Simulation summary

the gas-phase dissociation GeH2(NH3)⁻ (in loosely held pieces) → GeH(NH3)⁻ (as loosely held pieces) + H by ωB97M-V//ωB97X-D3(BJ) (remark: not checked against measurements) -> dissociation energy at 0 K 2.87 eV